Calculated properties

| Compound | Symmetry | System | Method | Remark | Result |
|---|---|---|---|---|---|
| silicon-I | - | C interstitial adjacent to In at a substitutional site (C_i–In_Si), charge 0, spin 1/2, about Cs symmetry, nucleus: Si with 4 Si at 2.33 to 2.36 Å, 3.16 Å from the atom with the most spin, mean of 2 alike | DD-PBE0 on HSE06 geometries | sensitive to the k-mesh | site spin magnetisation (Voronoi-cell integration) 0.036 electrons |
| baddeleyite-type hafnium oxide | - | S incorporated on the O sublattice (S_O), charge -1, spin 1/2, on the O site with 3 Hf at a mean 2.08 Å, about C1 symmetry, nucleus: Hf with 7 O at 2.05 to 2.24 Å, 3.49 Å from the atom with the most spin | DD-PBE0 on HSE06 geometries | - | site spin magnetisation (Voronoi-cell integration) 0.014 electrons |
| 3C-silicon carbide | - | O incorporated on the C sublattice (O_C), 3C polytype, charge +1, spin 1/2, about Td symmetry, nucleus: Si with 3 C at 1.84 Å and 1 O at 2.02 Å, with the most spin, mean of 4 alike | DD-PBE0 on HSE06 geometries | the cell is far too small for this state | site spin magnetisation (Voronoi-cell integration) 0.039 electrons |
| Si2N2O | Cmc21 | Fe on Si's site, charge +1, spin 3/2, about C1 symmetry, nucleus: Si with 1 O at 1.61 Å and 3 N at 1.71 to 1.76 Å, 2.99 Å from the atom with the most spin | r2SCAN on HSE06 geometries | the ground state is unsure | site spin magnetisation (Voronoi-cell integration) 0.011 electrons |
| m-zirconia | - | H interstitial adjacent to a F interstitial (H_i–F_i), charge +1, spin 1/2, about C1 symmetry, nucleus: F with 2 O at 2.14 to 2.31 Å and 3 Zr at 2.25 to 2.47 Å, part of the defect, 2.14 Å from the atom with the most spin | r2SCAN on HSE06 geometries | - | site spin magnetisation (Voronoi-cell integration) 0.082 electrons |
| β-Si3N4 | P63/m | C on Si's site next to P on Si's site, charge 0, spin 1/2, about C1 symmetry, nucleus: Si with 4 N at 1.73 to 1.77 Å, 3.0 Å from the atom with the most spin | DD-PBE0 on HSE06 geometries | - | site spin magnetisation (Voronoi-cell integration) 0.021 electrons |
| α-quartz silica | P3221 | P incorporated on the Si sublattice adjacent to As incorporated on the Si sublattice (P_Si–As_Si), charge -1, spin 1/2, about C1 symmetry, nucleus: P with 4 O at 1.45 to 1.57 Å, part of the defect, 3.87 Å from the atom with the most spin | HSE06 | this charge is never the stable one | site spin magnetisation (Voronoi-cell integration) 0.004 electrons; l = 0 projected spin population in the atom's PAW sphere 0.001 electrons; integrated p spin density inside the atomic PAW sphere 0.002 electrons; d contribution to the site's PAW-sphere spin magnetisation 0.001 electrons |
| ordered Hf0.5Zr0.5O2 | Pc | La incorporated on the Zr sublattice (La_Zr), polar orthorhombic phase, Hf and Zr in alternate (001) planes, charge +2, spin 3/2, about C1 symmetry, nucleus: La with 8 O at 2.29 to 2.91 Å, part of the defect, 4.7 Å from the atom with the most spin | r2SCAN on HSE06 geometries | a lower, rearranged state exists; the ground state is unsure; the defect's images may have set the spin's place | site spin magnetisation (Voronoi-cell integration) 0.045 electrons |